Simulation summary

compound  case  method  remark  molecular E_ads, negative for exothermic adsorption [eV]
amorphous SiO2 with 4.1 F per nm²  HfCl4 adsorbed, 1.45 nm² cell  r²SCAN+rVV10  not checked against measurements; one patch of a glass that a learned potential made; the slab has a lower form  -0.62
bare W(110)  triethylaluminium adsorbed on a full inhibitor layer of aniline (bound by aniline → C6H6N* + ½ H2; 2.0 per nm²), 1.48 nm² cell  rev-vdW-DF2//r²SCAN+rVV10  not checked against measurements; the inhibitors move aside, over an unknown barrier  -1.79